Calculated properties

1. 4H-carborundum, Cl dopant on a C site paired with a B dopant on a Si site, 4H polytype, charge -1, spin 1/2, on the hexagonal site of C and the quasi-cubic site of Si, about C1 symmetry, nucleus: Si with 3 C at 1.83 to 1.84 Å and 1 Cl at 2.44 Å, with the most spin: DD-PBE0 on HSE06 geometries net spin on the atom (in its Voronoi cell) 0.293 electrons
2. Ir diffusing along the (11-21)[1-100] STGB of hcp Ru: RPBE (remark: the same calculation in r2SCAN missed its lab check) segregation energy from its most stable site in bulk Ru (negative if bound) 0.00 eV
3. nitrogen vacancy near the SiO2/GaN(1-100) interface, 3.3 Å into the GaN from interface 1, site bonded to 4 Ga: r2SCAN meta-GGA (remark: one site in one model; the same calculation in HSE06 missed its lab check) transition level above valence band of GaN (+3/+1) 0.02 eV
4. (111) face of silicon with one OH grafted onto each outermost silicon atom, band of the symmetric Si-C stretch of CH3 bonded to Si (mixed with the symmetric Si-O stretch of O bonded to two Si; one mode per cell) at the reacting site after the step O-H* + SiMe3(NMe2) → O-SiMe3* + HNMe2, lateral cell size 1.2 nm²: rev-vdW-DF2 (remark: an idealized termination; the product may have lower forms) harmonic wavenumber 632 cm-1
5. amorphous InGaZnO_x (In/Ga/Zn molar ratio 1/2/1), O atom (bonded to 2 Ga and 2 Zn; 2.86 Å from the defect) at an O vacancy holding one H (charge -1; as H on metal; the missing O was bonded to 1 In and 2 Ga; nearest metals Ga at 1.9 Å, In at 2.0 Å, Ga at 2.5 Å, Zn at 2.7 Å and In at 3.1 Å): r2SCAN meta-GGA (remark: such values missed their lab check; a learned potential made the glass; metals trap two of the electrons, and in HSE06 such forms are almost never as stable as charge +1; includes a lasting rearrangement of the glass) quadrupole coupling C_Q of ¹⁷O -1.39 MHz, field-gradient asymmetry η 0.72
6. polar orthorhombic (Pca21) ZrO2 with Ba on 6.25% of the cation sites and Ta on 12.5% of the cation sites, stress-free, one SQS (Zr26Ta4Ba2O64), homogeneous switching, polar layers become spacers and spacers become polar: r2SCAN meta-GGA (remark: the same calculation in r2SCAN+rVV10 missed its lab check; real films switch at far lower fields) intrinsic coercive field from the path's steepest slope (forward) 8.6 MV/cm, intrinsic coercive field from the path's steepest slope (backward) 7.8 MV/cm
7. diffusion of the interstitial O along the coincidence interface of Si-terminated NiSi2(111) with Ti-terminated TiN(111), 7:12 coincidence cell, rotation angle 10.9°, TiN strained by -2.8% and -2.8%: DFT (PBEsol) (remark: the same calculation in r2SCAN missed its lab check; an idealized interface) segregation energy from the same defect in bulk NiSi2 (negative if bound) -1.90 eV
8. elementary step Si3H8* → SiH3SiHSiH3* + H* on CoSi2(111) (Si termination) with N,N'-diisopropylacetamidinate pre-adsorbed at 1.3 per nm², 1.49 nm² cell, iPr-amd: N,N'-diisopropylacetamidinate: optB88-vdW//rev-vdW-DF2 (remark: the same calculation in rev-vdW-DF2 missed its lab check on clean surfaces' barriers) activation barrier from the adsorbed reactant 0.77 eV, energy of the transition state relative to the gas-phase reactant 0.21 eV
9. third transition state in the aqueous cleavage of the Ti-N bond of Ti(OH)3-NHTi(OH)3 (a cluster model of the oxidised surface of a nitride of Ti) by HF2⁻, 3 further explicit waters, etchant at 1 mol/L, a path on which the metal first binds the new group; at this point: Ti-N breaks: B3LYP-D4/C-PCM magnitude of the imaginary frequency 38 cm-1
10. aqueous conversion of [Co(C7H3NO4)(H2O)3] (distorted octahedral, quartet, ligand bound by 2 carboxyl O and 1 ring N) to [Co(C7H3NO4)(H2O)4] (octahedral, quartet, ligand bound by 1 carboxyl O and 1 ring N), balanced by liquid water; ligand, in any protonation state: dipicolinate: PBE0-D3(BJ)/SMD//B3LYP-D4 with no outer waters (remark: not checked against measurements) standard Gibbs energy change at 25 °C 17.6 kJ/mol
11. CHCCHCHC on the Al-terminated (10-11) surface of Ni2Al3: rev-vdW-DF2 (remark: this method missed its lab check) formation energy (against CH4(g) and H2(g)) 5.26 eV
12. α-cristobalite SiO2(101) with 2.4 OSiMe3 and 2.4 OH per nm², etch step (*O)Si(CH3)3 + HF(g) + H2O(g) → (*O)SiF(CH3)2 + CH4(g) + H2O(g) (HF replacing CH3, with H2O as the proton's relay), 1.63 nm² cell: rev-vdW-DF2//r2SCAN+rVV10 (remark: r2SCAN+rVV10 missed its lab check on barriers; a higher saddle may lie on the way) activation barrier (from the adsorbed state) 2.45 eV, transition-state energy (relative to the separated reactants) 1.07 eV, reverse barrier (from the adsorbed products) 3.32 eV
13. individual Zr atom on an uncovered TaC(100) substrate: rev-vdW-DF2 (remark: the same calculation in r2SCAN+rVV10 missed its lab check on metal adatoms) adsorption energy from the free atom (negative if bound) -4.863 eV
14. Si0.5Ge0.5(100)-(2×1):Cl (one Cl per dimer atom), etch step (*Si)GeCl3 → *SiCl + GeCl2(g) (GeCl2 leaving; once the site has reacted with 2 Cl2), at the Ge that starts bonded to Cl at 2.18, Cl at 2.18, Cl at 2.20, Cl at 2.77 and Si at 2.53 Å, whose 2.18 Å bond breaks, whose 2.53 Å bond breaks, 1.22 nm² cell: HSE06-D3(BJ)//r2SCAN+rVV10 (remark: r2SCAN+rVV10 missed its lab check on barriers; a lower path may exist; includes the strain of a crowded layer; one random arrangement of the alloy) activation barrier 0.42 eV
15. a-Ga-Zn-O (cation ratio Ga:Zn = 1:5), O atom (of a hydroxyl; neighbours Zn at 2.02 Å (which has 4 O), Zn at 2.11 Å (5 O), Zn at 2.12 Å (4 O); H at 0.968 Å; 0.97 Å from the defect) at interstitial H (charge +1; as a hydroxyl; nearest metals Zn at 2.3 Å, Zn at 2.4 Å, Zn at 2.5 Å, Zn at 2.7 Å and Zn at 2.7 Å): LAK with a full core hole on r2SCAN geometries (remark: such values missed their lab check; a learned potential made the glass; includes a lasting rearrangement of the glass) shift of the onset of the O K-edge absorption (relative to the same atom without the defect) 1.71 eV, shift of the centroid of the O K-edge absorption (relative to the same atom without the defect) 0.62 eV
16. metathesis reaction IrCl3 + SiH2I2 → IrCl2I + SiH2ClI in the gas phase: transition-state theory with Eckart tunneling on r2SCAN-D4//ωB97X-D3(BJ) (remark: not checked against measurements; overstated, as the saddle lies below the reactants; strong spin-orbit coupling is left out) log10 of the rate constant in cm³ molecule⁻¹ s⁻¹ (100 °C, high-pressure limit) -9.9, log10 of the rate constant in cm³ molecule⁻¹ s⁻¹ (200 °C, high-pressure limit) -10.7, log10 of the rate constant in cm³ molecule⁻¹ s⁻¹ (300 °C, high-pressure limit) -11.5, log10 of the rate constant in cm³ molecule⁻¹ s⁻¹ (400 °C, high-pressure limit) -12.1
17. IGZO (space group #160), V_O, ordered structure, O site coordinated by 1 Zn and 3 In, neutral charge state, defect concentration 1×10²⁰ cm⁻³: r2SCAN + T-matrix and Boltzmann transport (remark: this method missed its lab check; the real, disordered material conducts heat much less well; a lower structure may have been missed; this charge state may not be the stable one) mean phonon-defect scattering rate (0.5 THz) 0.090 ns⁻¹, mean phonon-defect scattering rate (1 THz) 2.7 ns⁻¹
18. C on Si's site near the interface of pseudomorphic Si0.75Ge0.25 on Si(001), 2.1 Å into the Si0.75Ge0.25 from interface 1, site bonded to 4 Si: HISS (remark: one site in one model; shallow levels aren't counted) stable charge across the gap of Si0.75Ge0.25 0.00 e
19. Ti3AlC(001)/a-HfO2/Ti3AlC(001) MIM structure, C atom (bonded to 6 Ti at 2.07 to 2.12 Å; 2.9 Å from the defect's centre; 2.0 Å into the electrode from the electrode's outer plane) at interstitial H (4.0 Å into the electrode from the electrode's outer plane) in a stack: LAK ΔSCF on r2SCAN geometries (remark: atoms' shifts narrowly missed their lab check; one small model of the interface; the stack's own moments are left out) core-level C 1s binding-energy shift (relative to the same atom without the defect) 0.03 eV
20. amorphous Si3N4 substrate covered with NH2 at 4.3 per nm² and NH at 4.3 per nm², etch step (*N)3SiF + HF(g) → (*N)2SiF2 + *NH (HF breaking the Si-N back bond, with a neighbouring group of the surface as the proton's relay), central Si with r(Si–F) = 1.60 Å and r(Si–N) = 1.73, 1.76, 1.78 Å before reaction, scissile bond 1.78 Å, A_cell = 1.16 nm²: rev-vdW-DF2//r2SCAN+rVV10 (remark: not checked against measurements; its edge-sharing tetrahedra may be unusually reactive; one patch of a glass that a learned potential made; one site of one small amorphous model; the surface is metastable, as it has a lower form) reaction energy (from the separated reactants to the product) -1.84 eV
21. polar orthorhombic (Pca21) ZrO2 with Sc on 12.5% of the cation sites and W on 6.25% of the cation sites, stress-free, one quasi-random Zr26Sc4W2O64 cell, lowest unconstrained path found for polarization reversal in 32 formula units: r2SCAN meta-GGA (remark: not checked against measurements) switching barrier 12.2 meV per formula unit
22. clean monoclinic ZrO2(-111), ordered monolayer of the thiol C6H5F9S (R-SH → RS* + H*, R = 1H,1H,2H,2H-perfluorohexyl, H* on a surface anion), surface density 2.25 molecules per nm², 1 in each cell: rev-vdW-DF2 (remark: this kind of calculation missed its lab check; such changes were mostly too negative) change in work function on coating (the step in the vacuum level, with no band bending) -0.40 eV
23. Al(CH3)2Cl* → Al(CH3)2* + Cl* on Al/Cu-terminated η2-CuAl(001) (axes b < c < a): r2SCAN+rVV10//rev-vdW-DF2 (remark: the same calculation in rev-vdW-DF2 missed its lab check) activation barrier from the adsorbed reactant 0.55 eV, energy of the transition state relative to the gas-phase reactant -1.28 eV
24. additional B atom in a-Ti60Ni40, in one cell, at the highest saddle of the easiest endless path, with nearby atoms Ni 1.90, Ni 1.92, Ti 2.19, Ti 2.31, Ti 2.40, Ti 2.41 Å away, without zero-point energy: PBEsol on rescaled r2SCAN geometries (remark: not checked against measurements; a learned potential made the glass) activation energy of permeation (per atom, from α-rhombohedral B) 0.29 eV
25. HfO2 on Si(001) with an interfacial SiO2 layer, O atom (bonded to 3 Hf at 2.01 to 2.21 Å; 0.3 Å from the defect's centre; 3.2 Å into the amorphous HfO2 from the SiO2/HfO2 interface nearest the channel's upper face) at an O vacancy (charge +2; 3.5 Å into the amorphous HfO2 from the SiO2/HfO2 interface nearest the channel's upper face) in a stack: HSE06 ΔSCF (remark: atoms' shifts narrowly missed their lab check; one small model of the interface; atoms move off their sites; the defect has rebonded away from its first site; a final state kept from drawing electrons into an empty level; includes this model's interface dipole) core-level O 1s binding-energy shift (relative to the mean line inside the amorphous SiO2 on the channel's upper face without the defect) -0.89 eV
26. Au impurity in the Σ5 (001) twist GB of fcc Cu, 1 solute atom per 0.64 nm²: r2SCAN meta-GGA (remark: not checked against measurements) free-surface segregation energy from a substitutional site in bulk Cu (negative if bound) (solute at its most stable site on either fracture surface) -0.64 eV
27. GaSb:Si (F-43m, N_Si = 2.7×10²⁰ cm⁻³, 1.56% of Ga sites), regular array of uncharged dopant atoms, r2SCAN+rVV10-optimized cell of the undoped host, spin-orbit effects omitted: TASK on r2SCAN geometries (remark: not checked against measurements) dopant scattering potential for electrons (rms matrix element times cell volume, between states 0.89 Å⁻¹ apart and 0.18 eV from the band edge) 140 eV Å³
28. the reaction HfCp2Cl* → HfCpCl* + (Cp)* on Hf/N-terminated HfN(100): optB88-vdW//rev-vdW-DF2 (remark: this method puts whole depositions too far uphill) reaction energy (each species adsorbed separately) -0.46 eV
29. PtSSe (S-Pt-Se from the top) on PtS2 in the AbC AbC stacking, sites labeled bottom to top, uppercase for anions and lowercase for cations, strained to the same lattice parameter: optB86b-vdW (remark: not checked against measurements) calculated band gap 0.8 eV
30. Sc–O bond cleavage by H3PO4 in the scandium silicate cluster model Sc(OH)2(H2O)-OSi(OH)3 in aqueous solution, explicit solvation by 3 further H2O, 1 mol dm⁻³ etchant, mechanism in which the metal first coordinates the new ligand: r2SCAN-D4/SMD//B3LYP-D4 (remark: this method missed its lab check; the metal has fewer neighbors than in many solids, so may react far more easily than its film; the metal may hold too few waters; ωB97M-V's barriers on metals are below measured ones; forms with a further bridge, which can be much lower, were left out) Gibbs energy barrier at 25 °C (largest rise from the reactants or any minimum reached first) 46.0 kJ/mol, log10 of the Eyring rate per bond in s⁻¹ (25 °C, 1 mol/L of etchant) 4.7
31. a-In-Ga-O (cation ratio In:Ga = 1:5), O atom (neighbours Ga at 1.86 Å (which has 4 O), Ga at 1.92 Å (3 O), Ga at 1.98 Å (5 O); 2.4 Å from the defect) at an O vacancy (charge 0; the missing O was bonded to 1 In and 2 Ga; nearest metals In at 1.4 Å, Ga at 1.5 Å, Ga at 2.5 Å, In at 3.4 Å and Ga at 3.6 Å): LAK on r2SCAN geometries (remark: such values missed their lab check; a learned potential made the glass) quadrupole coupling C_Q of ¹⁷O 5.61 MHz, field-gradient asymmetry η 0.42
32. Ge(100)-(2×1) with the dangling bond of each dimer atom saturated by H, band of the C-C stretch of CH3 bonded to C (mixed with the rock of CH3 bonded to C; one mode per cell) at the reacting site after the step Ge-H* + Hf(NEtMe)4 → Ge-NEtMe* + HfH(NEtMe)3, lateral cell size 1.3 nm²: DFT (PBEsol) (remark: the product may have lower forms) mean length of the stretching bonds 1.520 Å